Computed values

Within SevenNet-0 (machine-learned potential), ScAu₂ in P6/mmm (at p = 3 GPa) (remark: without LO-TO splitting) is found to have an ω_max(Γ) of 140 1/cm.